Computed values

aqueous [NbO(NH$_{3}$)(OH)$_{3}$(H$_{2}$O)] complex, distorted octahedral, singlet / ωB97M-V/SMD//B3LYP-D4 with no outer waters / Wiberg bond index (WBI) for Nb–N(ammonia): 0.32 / Nb–oxo bond order (Wiberg): 1.83 / lowest Nb–OH Wiberg bond index: 0.73 / maximum Nb–OH Wiberg bond index: 0.79 / Nb–OH₂ bond order (Wiberg): 0.17
hydrogen loss from adsorbed CH$_{3}$NCH (CH$_{3}$NCH* → CH$_{2}$NCH* + H*) on the Ni/Si-terminated NiSi(010) slab with bulk axes b < a < c / rev-vdW-DF2 / d$_{TS}$(C-H), breaking bond: 1.61 Å / transition-state imaginary-mode wavenumber with immobile slab atoms, sign dropped: 716 cm^-1 / Q$_{ads}$^TS (Bader, net): -1.62 e / ZPE(TS) − ZPE(reactant state): -0.16 eV
gas-phase dissociative ionization e⁻ + PMe2(NEt2) → PMe(NEt2)⁺ + CH3 + 2 e⁻ / PBE0-D3(BJ)//ωB97X-D3(BJ) (remark: not checked against measurements) / thermochemical threshold at 0 K: 8.96 eV
SiO2 on the polar faces of GaN, Ga atom (bonded to 3 N at 1.93 to 1.95 Å; 1.9 Å from the defect's centre; 5.9 Å into the GaN from the interface at the Ga face (0001) of GaN) at an N vacancy (charge +1; 5.9 Å into the GaN from the interface at the N face (000-1) of GaN) in a stack / r2SCAN ΔSCF on HSE06 geometries (remark: atoms' shifts narrowly missed their lab check; one small model of the interface) / change in the same atom's Ga 2p binding energy on introducing the defect: 0.55 eV